DFT results

An O atom (bonded to 3 In; 3.97 Å from the defect) at an O vacancy with one H 2.5 Å away (charge -1; as H on metal; the missing O was bonded to 1 In and 2 Zn; the metals nearest to the vacant site are Zn at 1.2 Å, In at 1.9 Å, Zn at 2.8 Å, Ga at 3.1 Å and Ga at 3.4 Å) in low-density non-crystalline InGaZnO₄ (mass density 5.24 g/cm³) was studied in r2SCAN meta-GGA (remark: not checked against measurements; a learned potential made the glass; metals trap two of the electrons, and in HSE06 such forms are almost never as stable as charge +1; without the cell's charged background, about 0.2 eV higher per unit of positive charge; with the core hole its sign may differ), where its initial-state ΔBE(O 1s) vs. the O mean in the defect-free film equals -0.60 eV and its initial-state O 1s core-level shift (CLS) from the same atom's binding energy in the pristine structure equals -0.11 eV.
interstitial Si near the interface of HfO2/SiO2 on Si(001) (2.5 Å into the amorphous HfO2 from interface 2, the first interface of SiO2 with HfO2, bonded to 1 Hf + 3 O at charge +2, bonded to 1 Hf + 3 O at charge 0) was studied in HISS (remark: one site in one model; one charge is only metastable; includes a wider rearrangement of the stack; not converged with the cell's size; the same calculation in HSE06 missed its lab check), where its +2/0 CTL with respect to the VBM of Si equals 1.53 eV.